am-InGaZnO4, O atom (bonded to 2 In, 1 Ga and 1 Zn; 3.42 Å from the defect) at an O vacancy (charge 0; the missing O was bonded to 2 Ga and 1 Zn; nearest metals Ga at 2.3 Å, Zn at 2.7 Å, Ga at 3.1 Å, Ga at 3.2 Å and Zn at 3.5 Å)
functional: LAK on r2SCAN geometries
remark: such values missed their lab check; a learned potential made the glass; includes a lasting rearrangement of the glass
quadrupole coupling C_Q of ¹⁷O: -3.10 MHz